Within r²SCAN+rVV10, SrPd2Al (R-3m) is found to have an average volume per atom of 22 Å³/atom.
A neutral Ti vacancy (V_{Ti}) in Al2AuTi (P4/mmm, no. 123) (cell size N_atoms = 32) was studied in DFT (r2SCAN), where its DOS within ~0.4 eV of EF equals 0.462 states/eV per atom.
A neutral La self-interstitial (La_{i}) in La2CaTe3 (P-3m1, no. 164) (cell size N_atoms = 24) was studied in WC, where its DOS within ~0.4 eV of EF equals 0.596 states/eV per atom.
A Cr atom occupying a Ti lattice site (Cr_{Ti}) in cubic TiC (1/16 substitution) was studied in DFT (r2SCAN), where its DOS within ~0.4 eV of EF equals 0.279 states/eV per atom.
Within DFT-PBEsol, ordered BaSi0.5Ge1.5 (Imm2, no. 44) is found to have a density of 5.368 g cm⁻³, an average distance from each atom to its closest neighbor of 2.813 angstrom, a unit-cell parameter a of 4.303 angstrom, a b of 9.628 angstrom, a c-axis lattice parameter of 7.775 angstrom and an average distance between Si and its 3 nearest neighbours of 2.481 angstrom.
A B atom occupying a C lattice site (B_{C}) (3-fold site) in Cr2Y2C3 (C2/m, no. 12) (1/12 substitution) was studied in hybrid DFT (HSE06), where its DOS within ~0.4 eV of EF equals 0.356 states/eV per atom.
A neutral Mg vacancy in MgMoFe4 (F-43m) (24-atom cell, from the pure elements) was studied in r²SCAN+rVV10 (remark: doubtful: it includes the strain energy of another functional's geometry), where its defect formation energy equals 2.8 eV.
A neutral Co vacancy (V_{Co}) in CoIr5Mg2B2 (P4/mbm, no. 127) (cell size N_atoms = 40) was studied in N12, where its DOS within ~0.4 eV of EF equals 0.666 states/eV per atom, its near-EF spin polarization equals -22.68 %, its total spin moment per cell equals 7.089 Bohr magnetons and its maximum atom-resolved spin moment equals 1.755 Bohr magnetons.
Within DFT (r2SCAN), FeScC2(100) surface (P4/nmm, no. 129) (6.6 Å thick film) is found to have a DOS within ~0.2 eV of EF of 0.327 states/eV per atom, a near-EF spin polarization of -8.25 % and a maximum atom-resolved spin moment of 2.882 Bohr magnetons.
AlCa2Sr(110) surface (P4mm, no. 99) (10.9 Å thick film) was studied in AM05 (remark: doubtful: it includes the strain energy of another functional's geometry), where its surface energy σ equals 0.7 J/m².
Within MS-B86bl, Mn substituting for Fe (next to 8 Fe) in Fe5Si3 (Im-3m) (5% Mn) is found to have a DOS within ~0.4 eV of EF of 0.357 states/eV per atom, a near-EF spin polarization of 79.37 %, a total spin moment per cell of 14.99 Bohr magnetons and a maximum atom-resolved spin moment of 2.762 Bohr magnetons.
MnBa2O4 (I4/mmm, no. 139) was studied in PET-OMat-S (machine-learned potential) (remark: not the ground state), where its average volume per atom equals 15 Å³/atom.
Within BLYP, MoZr2HfC4(11-20) surface (R3m, no. 160) (4.8 Å thick film) (remark: doubtful: it includes the strain energy of another functional's geometry) is found to have a surface energy σ of 2.7 J/m².
Within DFT-PBEsol, an O atom occupying a B lattice site (O_{B}) in Rh2SrB2 (Fddd, no. 70) (1/12 substitution) is found to have a DOS within ~0.4 eV of EF of 0.281 states/eV per atom.
Pt12Ni3Cu (P4/mmm) was studied in LDA (VWN), where its DOS within ~0.4 eV of EF equals 1.378 states/eV per atom, its near-EF spin polarization equals -17.21 % and its maximum atom-resolved spin moment equals 0.565 Bohr magnetons.
AlCa2Si(010) surface (Amm2, no. 38) (6.6 Å thick film) was studied in DFT-PBEsol, where its DOS within ~0.2 eV of EF equals 0.687 states/eV per atom.
Ta2C(10-10) surface (P-31m, no. 162) (12.4 Å thick film) was studied in PET-OMat-S (machine-learned potential), where its surface energy σ equals 3.1 J/m².
The (110) surface of Pt3Sn4 (C2/m) (8.0 Å film) was studied in MS-PBEl, where its DOS within ~0.2 eV of EF equals 0.510 states/eV per atom.
Within hybrid DFT (HSE06), Fe substituting for Mn in LaMn2SiN (Cmcm) (1 in 12) (remark: not the ground state) is found to have a DOS within ~0.4 eV of EF of 0.315 states/eV per atom, a near-EF spin polarization of -0.82 %, a total spin moment per cell of 37.85 Bohr magnetons and a maximum atom-resolved spin moment of 3.127 Bohr magnetons.
Within DFT (r2SCAN), a neutral Mg vacancy (8-fold site) in Mg10LaPd2 (P-1) (26-atom cell) is found to have an average displacement of first-nearest-neighbor atoms away from the defect site of -0.252 angstrom and a maximum change in position of a host atom of 1.356 angstrom.
Al2CoTeO8 (Cmmm, no. 65) was studied in PET-OMat-S (machine-learned potential), where its average volume per atom equals 10 Å³/atom.
CrEuO3 (Pnma, no. 62) was studied in DFT (r2SCAN) (remark: not the ground state), where its formation energy equals -2.9 eV/atom.
Hg5CdSe6 (P31m, no. 157) was studied in DFT (r2SCAN), where its Hill-averaged shear modulus GH equals 13.38 GPa, its Hill Young's modulus EH equals 36.84 GPa, its mixing energy relative to CdSe and HgSe in the P63mc structure equals 2.669 meV atom⁻¹, its isotropic Poisson ratio (VRH) equals 0.377, its polycrystalline P-wave velocity equals 3.021 km s⁻¹ and its S-wave velocity of the polycrystalline material equals 1.342 km s⁻¹.
Within DFT-PBEsol, neutral antisite Ca on the Pt sublattice (Ca_{Pt}) (site 1 of 2) in Pt2Ca (P63/mmc, no. 194) (36-site supercell, μ_Pt at the Pt-rich limit) is found to have a defect formation energy of 3.0 eV.